Simulation summary

When CoH₅La [Immm] is calculated with PET-OMat-S (machine-learned potential), the Voigt–Reuss–Hill shear modulus is 48.88 GPa, the E_VRH is 121.2 GPa, the isotropic Poisson ratio (VRH) is 0.240, the aggregate compressional wave velocity VP is 5.121 km s⁻¹, the S-wave velocity of the polycrystalline material is 2.995 km s⁻¹ and the Debye temperature from elastic constants is 478.4 K.